Computed values

With DFT-r2SCAN, we obtain for sodium copper cobalt oxide (NaCuCo₂O₄) (space group P1̄, No. 2) a length of lattice vector a of 2.862 Å, a b of 4.974 Å, a c-axis lattice parameter of 5.386 Å, a ρ of 6.140 g/cm3, a nearest-neighbor distance averaged over all atoms of 1.991 Å and a Cu–neighbour distance averaged over the 6 closest atoms of 2.240 Å.
With DFT-PBEsol, we obtain for the Mn-Pd-Li compound MnPd₂Li (space group Fm3̄m, No. 225) a length of lattice vector a of 6.012 Å.
With r2SCAN+D3(BJ), we obtain for ZrSeTe (space group P3m1, No. 156) a length of lattice vector a of 3.886 Å and a c-axis lattice parameter of 6.480 Å.
With DFT-PBEsol, we obtain for the point defect Al_Ga in K-In-Ga compound KIn₂Ga₂ (space group I4/mmm, No. 139) (10% Al doping) a length of lattice vector a of 4.616 Å, a c-axis lattice parameter of 11.65 Å, an average distance from the dopant site to its 5 nearest neighbors of 2.784 Å and a change in average atomic volume of 0.497 %.
Calculations on the point defect P_S (site 6 of 8) in niobium tungsten molybdenum sulfide (NbW₂MoS₈) (space group Cm, No. 8) (6.25% P doping) with r2SCAN+D3(BJ) yield a length of lattice vector a of 24.80 Å, a b of 3.222 Å, a c-axis lattice parameter of 5.590 Å, an average distance from the dopant site to its 3 nearest neighbors of 2.410 Å and a change in average atomic volume of -0.397 %.
Calculations on double perovskite BYNO with DFT-PBE yield a length of lattice vector a of 8.515 Å, a ρ of 5.943 g/cm3, a nearest-neighbor distance averaged over all atoms of 2.234 Å and a minimum distance between any two atoms of 2.009 Å. In the lab, it shows a = 8.436 Å and a density of 6.11 g/cm³.
With rev-vdW-DF2, we obtain for lead oxalate (space group P1̄, No. 2) a length of lattice vector a of 5.536 Å, a b of 5.669 Å, a c-axis lattice parameter of 6.841 Å, a ρ of 5.319 g/cm3, a nearest-neighbor distance averaged over all atoms of 1.440 Å and an average spacing between neighboring layers of 4.174 Å.
Calculations on O substituting for N (site 2 of 4) in YSc2N3 (space group Pmmm) (1 in 12) with DFT-PBEsol yield a length of lattice vector a of 3.253 Å, a b of 4.597 Å, a c-axis lattice parameter of 9.790 Å, an average distance from the dopant site to its 6 nearest neighbors of 2.357 Å and a change in average atomic volume of -0.338 %.
With DFT-PBEsol, we obtain for monoclinic InGaO₃ (space group C2/m, No. 12) a length of lattice vector a of 12.98 Å, a b of 3.227 Å, a c-axis lattice parameter of 6.007 Å, a ρ of 6.273 g/cm3, a nearest-neighbor distance averaged over all atoms of 1.903 Å and a β (conventional cell) of 101.8 deg.
With DFT-PBE, we obtain for SnGeSiN₄ (space group Pm, No. 6) a length of lattice vector a of 8.049 Å, a b of 3.151 Å and a c-axis lattice parameter of 8.161 Å.
With DFT-PBEsol, we obtain for the point defect In_Ga in ordered Ga₀.₂Al₀.₈N (space group R3m, No. 160) (1 of 4 replaced) a length of lattice vector a of 3.129 Å, a c-axis lattice parameter of 38.37 Å, an average distance from the dopant site to its 4 nearest neighbors of 2.081 Å and a change in average atomic volume of 1.731 %.
Calculations on the point defect S_As in CuPt-ordered GaP₀.₅As₀.₅ (space group R3m, No. 160) (1 of 7 replaced) with DFT-PBEsol yield a length of lattice vector a of 3.922 Å, a c-axis lattice parameter of 19.26 Å, an average distance from the dopant site to its 4 nearest neighbors of 2.440 Å and a change in average atomic volume of 0.187 %.
Calculations on a sheet of Tl2O with DFT-r2SCAN yield a length of lattice vector a of 3.523 Å and a vertical height h between the lowest and highest atoms of 3.034 Å.
With DFT-PBEsol, we obtain for As substituting for C (site 2 of 5) in 15R-SiC (space group R3m) (1 in 20) a length of lattice vector a of 3.117 Å, a c-axis lattice parameter of 38.28 Å, an average distance from the dopant site to its 4 nearest neighbors of 2.217 Å and a change in average atomic volume of 3.698 %.
Calculations on PdNiGeSi (space group Pmn2₁, No. 31) with DFT-PBE yield a length of lattice vector a of 3.360 Å, a b of 5.711 Å, a c-axis lattice parameter of 6.032 Å, a ρ of 7.628 g/cm3, a nearest-neighbor distance averaged over all atoms of 2.407 Å and a minimum distance between any two atoms of 2.358 Å.
With DFT-PBEsol, we obtain for the point defect B_C in Hf₂CN (space group R3̄m, No. 166) (1 of 7 replaced) a length of lattice vector a of 3.227 Å, a c-axis lattice parameter of 15.81 Å, an average distance from the dopant site to its 6 nearest neighbors of 2.295 Å and a change in average atomic volume of 0.821 %.